When the (10-11) surface of Mg4Zn3 (P63/m) (7.7 Å film) is calculated with r2SCAN, the electron work function is 3.41 eV.
When Au substituting for Ge in hafnium germanate (I41/a, #88) (on 1 of 4 sublattice sites) is calculated with r2SCAN+rVV10, the total magnetization of the cell is 1 μB and the largest local magnetic moment (spin contribution) is 0.381 μB.
When a neutral Sb vacancy defect in In2AsSb (Pmc21, #26) (32-atom host supercell, chemical potentials taken from the elemental phases) is calculated with HSE06 (remark: doubtful: it includes the strain energy of another functional's geometry), the formation energy is 2.63 eV.
We ran LAK on MgCu2SiS2TeSe (Cm) (remark: doubtful: it includes the strain energy of another functional's geometry) and found that its MgCu2SiS2Se2–MgCu2SiS2Te2 mixing energy (Fmm2 endmembers as reference) is 3.787 meV atom⁻¹.
We ran r2SCAN+D3(BJ)-ATM on Ga2AlAs3 (R3) and found that its calculated widest DOS gap near the Fermi level EF is 1.212 eV and its calculated HOMO-LUMO gap is 1.212 eV.
We ran LDA on a neutral O vacancy in BaAlBO3F2 (P63/m) (48-atom cell, from the pure elements) (remark: doubtful: it includes the strain energy of another functional's geometry) and found that its formation energy is 6.97 eV.
When Ga substituting for Al (next to 3 Al and 5 Au) in intermetallic Sr2Au5Al5 (Pmmm, #47) (on 1 of 10 sublattice sites) is calculated with PBEsol, the energy of substitution is 0.19 eV.
When the (11-20) surface of GeHfO3 (R3m, #160) (8.6 Å thin film) is calculated with sX-LDA, the ionization potential (IP) is 6.27 eV.
When NbSn2Te2S2Se2 (Cm) is calculated with HSE06+D3(BJ) (remark: doubtful: it includes the strain energy of another functional's geometry), the formation energy per atom is -0.47 eV atom⁻¹.
We ran r2SCAN+rVV10 on As substituting for S (site 4 of 4) in yttrium manganese sulfide Y2MnS4 (Cmc21, #36) (on 1 of 16 sublattice sites) (remark: not the ground state; doubtful: it includes the strain energy of another functional's geometry) and found that its energy of substitution is 2.95 eV.
When the lutetium copper oxide LuCuO2 (R-3m, #166) is calculated with MACE-MPA-0 (machine-learned potential), the second-order elastic constant C44 is 21.40 GPa and the Hill-averaged Poisson ratio is 0.352.
We ran HSE06 on a neutral Mg vacancy defect in intermetallic Ba2Mg3Ag (R-3m, #166) (calculated in a cell of 24 atoms) and found that its density of electronic states g(E) within roughly 0.4 eV on either side of the Fermi level is 0.742 states/eV per atom.